Simulation summary

| compound | space group | case | theory | remark | result | measured |
|---|---|---|---|---|---|---|
| rhombohedral AuSnBi | R-3m | - | HSE06+D3(BJ) | - | volume per atom 26 Å³ per atom | - |
| orthorhombic MgMn2SSe2 | Imm2 | using the MgZn2SSe2 cell parameters | hybrid DFT (HSE06) | - | mean NN distance 2.447 Å; mean Mn-site bond distance (CN = 4) 2.474 Å | - |
| trigonal ZrP2O6H2 | P-3m1 | - | r2SCANh | - | calculated band gap E_g 5.9 eV | - |
| hexagonal CaCdPH | P6_3mc | (0001)-plane biaxial strain: -1% | TASK | - | m_e* 0.45 m_0 | - |
| LaMn3O4 | Pm-3n | - | DFT (PBEsol) | - | formation energy per atom -1.8 eV atom⁻¹ | - |
| trigonal Cd2Mg4S3Se3 | P3m1 | - | PET-MAD-S 1.6+D3(BJ) (machine-learned potential) | without LO-TO splitting | ω_max(Γ) 385 cm⁻¹ | - |
| CdIn2S4 | R-3m | on the lattice of CdBi2S4 | HSE06+D3 | - | calculated band gap E_g 1.6 eV | unstrained CdIn2S4 (spinel, Fd-3m): band gap = 2.3 eV |
| orthorhombic AgCd2AlS4 | Aem2 | - | SevenNet-0 (machine-learned potential) | - | volume per atom 24 Å³ per atom | - |
| Mo2Cr3C2 | C2/m | +2.4% uniaxial strain along [100] | hybrid DFT (HSE06) | - | volume per atom 10 Å³ per atom | - |
| orthorhombic ordered ZnSe0.125Te0.875 | Pmm2 | - | DFT (PBEsol) | - | formation energy per atom -0.4 eV atom⁻¹ | - |
| monoclinic Ca2MgO2I2 | C2/m | - | SevenNet-0 (machine-learned potential) | without LO-TO splitting | ω_max(Γ) 589 cm⁻¹ | - |
| stannite Cu2HgSiTe4 | I-42m | +2% strain applied along the [100] axis | r2SCAN50 | - | calculated minimum vertical band gap 2.891 eV | - |
| trigonal Sb4S3Se2Te | P3m1 | - | HSE06+D3 | - | volume per atom 27 Å³ per atom | - |
| tetragonal Cs3RuO4 | I4/mmm | - | DFT (r2SCAN) | - | calculated band gap E_g 0.0 eV | - |
| Y3CoZn2 | P4/mmm | - | DFT (PBEsol) | - | formation energy per atom -0.3 eV atom⁻¹ | - |
| Tl2NaLaF6 | I4/m | - | hybrid DFT (HSE06) | - | m_e* 0.50 m_0 | - |